{"formula": "bare buckled-dimer Si(100), p(2×2) cell, following iodine adsorption to 1.7 × 10¹⁴ cm⁻²", "case": "removal of one surface atom as SiI2(g), surface unit cell of 1.18 nm²", "xc": "RPBE//r²SCAN+rVV10", "remark": "not checked against measurements; an upper bound", "ΔE_removal at the most favorable site found, with any ligands drawn from the surface [eV]": 4.34}